HSE06+D3 run on In4Ga2Se5S (P3m1) (remark: doubtful: the cell may not be fully relaxed) finished: hole mass (harmonic mean over directions) = 0.327 m_e
DFT-PBEsol run on Cs2PdS2 (Cmc21) finished: hole mass (harmonic mean over directions) = 1.274 m_e